{"compound": "Li7Ag2As3", "space_group": "P6_3/m", "method": "r2SCAN+rVV10", "atomic volume [A^3/atom]": 16}
{"compound": "ScHf2N", "space_group": "C222_1", "method": "r2SCAN meta-GGA", "atomic volume [A^3/atom]": 18}
{"compound": "TlSe2", "space_group": "I4/mcm", "method": "r2SCAN+rVV10", "atomic volume [A^3/atom]": 27}
{"compound": "Hf7AgGa2", "space_group": "P4/mmm", "method": "r2SCAN meta-GGA", "atomic volume [A^3/atom]": 20}
{"compound": "full-Heusler Co2FeGe", "method": "r2SCAN meta-GGA", "atomic volume [A^3/atom]": 12}
{"compound": "GaAl5O9", "space_group": "C2/m", "method": "r2SCAN meta-GGA", "atomic volume [A^3/atom]": 10}
{"compound": "Na2CeHgF8", "space_group": "P4/nmm", "method": "r2SCAN meta-GGA", "atomic volume [A^3/atom]": 14}
{"compound": "CaNi9Rh3Ge2As5", "space_group": "Pm", "method": "r2SCAN meta-GGA", "atomic volume [A^3/atom]": 14}
{"compound": "Ta4PbC2PS2", "space_group": "P-6m2", "method": "r2SCAN meta-GGA", "atomic volume [A^3/atom]": 16}
{"compound": "Pt7Te", "space_group": "I4/mmm", "method": "r2SCAN+rVV10", "atomic volume [A^3/atom]": 17}
{"compound": "Li14Zn12N13", "space_group": "P1", "method": "r2SCAN meta-GGA", "atomic volume [A^3/atom]": 10}
{"compound": "cristobalite-like germanium(IV) selenide", "space_group": "I-42d", "method": "r2SCAN+rVV10", "atomic volume [A^3/atom]": 27}
{"compound": "YAgPoO", "space_group": "P4/nmm", "method": "r2SCAN meta-GGA", "atomic volume [A^3/atom]": 21}
{"compound": "TlBa6Ru4NbO18", "space_group": "P-3m1", "method": "r2SCAN+rVV10", "atomic volume [A^3/atom]": 15}
{"compound": "Ti3WSiB7", "space_group": "Cmcm", "method": "DFT (PBEsol)", "atomic volume [A^3/atom]": 9}
{"compound": "Mg4As2Te", "space_group": "Fd-3m", "method": "r2SCAN meta-GGA", "atomic volume [A^3/atom]": 26}